DFT results

Crystal & Space group & System & Functional & Remark & Result \\
\hline
TaMoSn₂S₈ & Pmm2 & +1% biaxial strain in the (010) plane & PBE+D3(BJ) & - & density of states N(E) averaged over approximately EF ± 0.4 eV 0.401 states/eV per atom; strain energy 1.680 meV atom⁻¹; average in-plane stress (tensile positive) 1.358 GPa \\
MoReTe₄ & P3̄m1 & - & rev-vdW-DF2 & doubtful & density of states N(E) averaged over approximately EF ± 0.4 eV 0.510 states/eV per atom; spin polarization near the Fermi level 11.25 % \\
ZrNbCN & P4mm & +3% uniaxial strain along [001] & revPBE & - & density of states N(E) averaged over approximately EF ± 0.4 eV 0.388 states/eV per atom \\
Pt₅Pd₂NiSi₈ & Pm & +2.4% uniaxial strain along [010] & PBE & - & density of states N(E) averaged over approximately EF ± 0.4 eV 0.276 states/eV per atom; strain energy 3.736 meV atom⁻¹; uniaxial normal stress (compression negative) 3.486 GPa \\
Fe₃IrPt₃Ni₅ & Pmmm & - & PBEsol & - & density of states N(E) averaged over approximately EF ± 0.4 eV 1.028 states/eV per atom; spin polarization near the Fermi level -37.65 %; maximum site-projected spin moment 3.014 Bohr magnetons \\
HfTiSi4 & P2/c & - & r2SCAN & - & density of states N(E) averaged over approximately EF ± 0.4 eV 0.312 states/eV per atom \\
CuAl5 & Pmmn & at 4.5 GPa & LAK & - & density of states N(E) averaged over approximately EF ± 0.4 eV 0.356 states/eV per atom \\
HfZr₂Ti₃N₆ & Cm & -3% biaxial strain in the (001) plane & r2SCAN & - & density of states N(E) averaged over approximately EF ± 0.4 eV 0.337 states/eV per atom; strain energy 39.76 meV atom⁻¹; average in-plane stress (tensile positive) -20.67 GPa \\
WRu₃O₈ & C2/m & -4.5% biaxial strain in the (010) plane & PBEsol & - & density of states N(E) averaged over approximately EF ± 0.4 eV 0.611 states/eV per atom; strain energy 16.29 meV atom⁻¹; average in-plane stress (tensile positive) -6.108 GPa \\
Co₂Ni₃Si₁₀ & Immm & +2.25% shear strain between [100] and [001] & PBE & - & density of states N(E) averaged over approximately EF ± 0.4 eV 0.186 states/eV per atom; strain energy 0.958 meV atom⁻¹; τ 1.056 GPa \\
Nb₃HfO₈ & Cmmm & - & r2SCAN & - & density of states N(E) averaged over approximately EF ± 0.4 eV 0.463 states/eV per atom \\
ZrTi5N6 & C2/m & -2% biaxial strain in the (001) plane & LAK & - & density of states N(E) averaged over approximately EF ± 0.4 eV 0.396 states/eV per atom \\
Ru₂PtAg & P3m1 & - & r2SCAN & - & density of states N(E) averaged over approximately EF ± 0.4 eV 0.666 states/eV per atom \\
Hf6CN5 & C2/m & - & TPSS & - & density of states N(E) averaged over approximately EF ± 0.4 eV 0.256 states/eV per atom \\
Cu4S3Se & P3m1 & - & PBE+D3(BJ) & - & density of states N(E) averaged over approximately EF ± 0.4 eV 0.821 states/eV per atom \\
Co6HfZr2Si6 & C2/m & - & AM05 & - & density of states N(E) averaged over approximately EF ± 0.4 eV 0.588 states/eV per atom \\
Co₄GeSi₃ & P2₁ & at 7.5 GPa & r2SCAN & - & density of states N(E) averaged over approximately EF ± 0.4 eV 0.314 states/eV per atom \\
HfSeTe & P3m1 & - & PBE+D3(BJ) & - & density of states N(E) averaged over approximately EF ± 0.4 eV 0.207 states/eV per atom \\
Ta2NbN3 & Imm2 & +3.6% uniaxial strain along [001] & r2SCAN & - & density of states N(E) averaged over approximately EF ± 0.4 eV 0.064 states/eV per atom \\
Ta₅Ti₂C₆Si & R3m & - & r2SCAN & - & density of states N(E) averaged over approximately EF ± 0.4 eV 0.394 states/eV per atom \\
Sr₂NbRuO₆ & I4/m & - & r2SCAN & doubtful & density of states N(E) averaged over approximately EF ± 0.4 eV 0.251 states/eV per atom; spin polarization near the Fermi level -88.50 % \\
Sn₃Ti₃P₈ & P6̄ & at 1 GPa & PBEsol & - & density of states N(E) averaged over approximately EF ± 0.4 eV 0.339 states/eV per atom \\
FeNiO₂ & C2/m & - & PBE & doubtful & density of states N(E) averaged over approximately EF ± 0.4 eV 0.711 states/eV per atom \\
Li3FeN2 & Ibam & -1% uniaxial strain along [010] & PBEsol & - & density of states N(E) averaged over approximately EF ± 0.4 eV 0.380 states/eV per atom; spin polarization near the Fermi level -29.22 %; maximum site-projected spin moment 0.542 Bohr magnetons; strain energy 0.838 meV atom⁻¹; uniaxial normal stress (compression negative) -2.465 GPa \\